boron nitride (F-43m, cubic), complex of carbon on the boron site and magnesium on the boron site (C_{B}–Mg_{B}), charge -1, spin 1/2, about C1 symmetry, nucleus: B with 4 N at 1.56 to 1.57 Å, 2.35 Å from the atom with the most spin; r²SCAN on HSE06 geometries (remark: this charge is never the stable one; in a test radical the isotropic part was over 25% off the all-electron value); isotropic hyperfine parameter a for ¹¹B 18.9 MHz; b(¹¹B) (A∥ = a + 2b) 1.15 MHz